DFT results

optB88-vdW//r2SCAN+rVV10 gives a full inhibitor layer of ethanol (bound by EtOH → C2H5O* + ½ H2) on clean TiN (100) facet (1.78 nm² cell, 6.7 molecules per nm²) (remark: r2SCAN+rVV10 missed its lab check on layers' densities and losses) a total reaction energy of the layer divided by its number of molecules of -1.51 eV and a ΔE_rxn for re-adsorbing the most weakly bound molecule of -1.42 eV.